Calculated properties

Q: What does r²SCAN give for BaSc2S4 [Cmcm]?
A: The Ba rms displacement from equilibrium along a, ⟨u_a²⟩^(1/2), at 298 K is 0.079 Å, the r.m.s. amplitude of vibration of barium parallel to the b axis at 298 K is 0.103 Å, the r.m.s. amplitude of thermal vibration of Ba along the c-axis at T = 298 K is 0.101 Å, the Sc rms displacement from equilibrium along a, ⟨u_a²⟩^(1/2), at 298 K is 0.092 Å, the r.m.s. amplitude of vibration of scandium parallel to the b axis at 298 K is 0.089 Å and the r.m.s. amplitude of thermal vibration of Sc along the c-axis at T = 298 K is 0.085 Å.

Task: estimate the r²SCAN result for tetragonal Cu4HfS4 [I-42m] (at a temperature of 300 K).
Answer: ω at 50% κph accumulation 34 cm^-1 and ω at 90% κph accumulation 77 cm^-1